Calculated properties

Calculations on In2CCl2 [P-3m1] with GGA-PBEsol yield a bulk modulus B<sub>0</sub> of 21 GPa.
With r2SCAN meta-GGA, we obtain for BaCuZnGa2 [I-4m2] a calculated band-gap energy of 0.0 eV.
With r2SCAN meta-GGA, we obtain for Zr3CuAu2Ga3Sn3 [P-1] (-2% biaxial strain in the (010) plane) a lattice parameter along the a axis of 5.719 Å, a b-axis length of 6.149 Å, a cell length c of 7.162 Å, a D<sub>calc</sub> of 9.694 g cm⁻³, an average nearest-neighbor distance of 2.836 Å and a d<sub>min</sub>(Au–first shell) of 2.850 Å.
Calculations on Al<sub>3</sub>N<sub>2</sub>As [I-4m2] (with the lattice vectors of Ga<sub>3</sub>N<sub>2</sub>As) with DFT-LDA yield a density of electronic states g(E) within roughly 0.2 eV on either side of the Fermi level of 0.135 states/eV per atom.
Calculations on TiHfCSb [P6<sub>3</sub>mc] with PET-OMat-S (machine-learned potential) yield a formation energy of -0.7 eV per atom.
With GGA-PBEsol, we obtain for Mg6InAl [P4/mmm] a formation energy of 0.0 eV per atom.
With rVV10, we obtain for TiLi<sub>2</sub>I<sub>6</sub> [R-3] (with the lattice vectors of Li<sub>2</sub>HfI<sub>6</sub>) (remark: without LO-TO splitting) a top zone-centre optical mode of 248 cm^-1.
With r2SCAN+D3(BJ), we obtain for Ga<sub>3</sub>InTe<sub>2</sub>S<sub>2</sub> [P3m1] a frequency of the lowest Γ-point optical mode (negative values denote imaginary frequencies) of 19.85 cm^-1.
Calculations on MnAg2AuS4 [I-42m] (-0.5% biaxial strain in the (001) plane) with HSE06 hybrid DFT yield an average volume per atom of 22 Å^3/atom.
Calculations on Ga<sub>2</sub>In<sub>2</sub>AsSb<sub>3</sub> [P3m1] with HSE06 hybrid DFT yield a calculated band-gap energy of 0.0 eV.
Calculations on Zn<sub>4</sub>Mg<sub>2</sub>S<sub>3</sub>Te<sub>3</sub> [P3m1] (with the lattice vectors of Cd<sub>2</sub>Zn<sub>4</sub>S<sub>3</sub>Te<sub>3</sub>) with PBEsol0 yield a calculated band-gap energy of 1.9 eV.
With r2SCAN meta-GGA, we obtain for AgAlSeS [P3m1] a calculated band-gap energy of 1.5 eV.
Calculations on Ir<sub>3</sub>MoTi<sub>4</sub> [I4/mmm] with GGA-PBEsol yield a density of electronic states g(E) within roughly 0.2 eV on either side of the Fermi level of 0.535 states/eV per atom, a polycrystalline shear modulus in the Voigt-Reuss-Hill approximation of 83.59 GPa, an E<sub>Hill</sub> of 224.4 GPa, an elastic stiffness coefficient c<sub>11</sub> of 370.3 GPa, an elastic stiffness coefficient c<sub>12</sub> of 163.2 GPa and an elastic stiffness coefficient c<sub>13</sub> of 166.3 GPa.
With BEEF-vdW, we obtain for AlIrMo [Imma] a formation energy of -0.4 eV per atom.
Calculations on SnRh<sub>2</sub>Li [Fm-3m] with GAM yield an average volume per atom of 15 Å^3/atom.
With GGA-PBEsol, we obtain for Bi<sub>6</sub>Ag<sub>3</sub>PtNi<sub>2</sub> [R-3] ((0001) plane strained biaxially by -0.5%) (remark: without LO-TO splitting) a top zone-centre optical mode of 170 cm^-1.
Calculations on ScGaInAsS<sub>3</sub> [Cm] with HSE06 hybrid DFT (remark: doubtful: it includes the strain energy of another functional's geometry) yield an alloy formation enthalpy from the Cm parent compounds Ga<sub>2</sub>ScAsS<sub>3</sub> and In<sub>2</sub>ScAsS<sub>3</sub> of 16.96 meV per atom.
With r2SCAN meta-GGA, we obtain for FeSbAs [Pmn21] a frequency of the lowest Γ-point optical mode (negative values denote imaginary frequencies) of 98.01 cm^-1.
Calculations on Al3N2Sb [P3m1] with HSE06 hybrid DFT yield an average volume per atom of 15 Å^3/atom.
Calculations on CdScNaF<sub>6</sub> [P3] with r2SCAN meta-GGA yield a formation energy of -3.4 eV per atom.
Calculations on Ni4InSb [C2/m] (on the lattice of Ni4AgSb) with GGA-PBEsol yield a density of electronic states g(E) within roughly 0.2 eV on either side of the Fermi level of 0.652 states/eV per atom.
Calculations on AgSr<sub>2</sub>O<sub>4</sub> [I4/mmm] with r2SCAN+rVV10 yield a formation energy of -1.9 eV per atom.
With PET-OMAD-S (machine-learned potential), we obtain for In<sub>5</sub>P<sub>4</sub>Sb [Imm2] (remark: without LO-TO splitting) a top zone-centre optical mode of 327 cm^-1.
With r2SCAN+D3(BJ), we obtain for V<sub>4</sub>C<sub>2</sub>As<sub>3</sub>P [Pm] a formation energy of -0.4 eV per atom.
Calculations on Sc2Ni2Te [P-6m2] with r2SCAN meta-GGA yield an elastic stiffness coefficient c<sub>33</sub> of 136.9 GPa, an elastic stiffness coefficient c<sub>44</sub> of 2.58 GPa and a Voigt-Reuss-Hill Poisson ratio ν<sub>VRH</sub> of 0.454.
With GGA-PBEsol, we obtain for Sb2Ti4O11 [C2/m] a frequency of the lowest Γ-point optical mode (negative values denote imaginary frequencies) of -128.7 cm^-1, a mean electronic dielectric constant ε<sub>∞</sub> of 6.818 and a directionally averaged long-wavelength refractive index of 2.611.
With HSE06@PBE, we obtain for ZnSiN<sub>2</sub> [R-3m] (at 8 gigapascals) a calculated band-gap energy of 3.9 eV.
With PBEsol+D3(BJ), we obtain for Al3Si [Pm-3m] (remark: doubtful) a density of electronic states g(E) within roughly 0.2 eV on either side of the Fermi level of 0.423 states/eV per atom and an average v<sub>F</sub> of 10.01 10⁵ m/s.
With GGA-PBEsol, we obtain for La2Rh4NiPdB2 [I4/mmm] (+3% uniaxial strain along [001]) a frequency of the lowest Γ-point optical mode (negative values denote imaginary frequencies) of 40.08 cm^-1.
With MACE-MPA-0 (machine-learned potential), we obtain for Ru<sub>4</sub>Sr<sub>2</sub>Si<sub>3</sub>Ge [Amm2] (at 7.5 gigapascals) an average volume per atom of 18 Å^3/atom.
With r2SCAN+SOC, we obtain for ZnAu<sub>2</sub>SiS<sub>4</sub> [I-42m] an electron effective mass m* of 0.15 m₀.
With GGA-PBEsol, we obtain for SrSi2 [P-3m1] an ω<sub>p</sub> ∥ c of 2.890 eV, a mean ρ<sub>0</sub> × λ over crystal directions of 28.56 10⁻¹⁶ Ω m², a basal-plane resistivity scaling figure of merit (ρ<sub>0λ</sub>) of 25.20 10⁻¹⁶ Ω m², a ρλ along the c-axis of 38.97 10⁻¹⁶ Ω m², an energy difference ΔE with respect to the I41/amd phase of 16.70 meV per atom and a Voigt-Reuss-Hill Poisson ratio ν<sub>VRH</sub> of 0.250.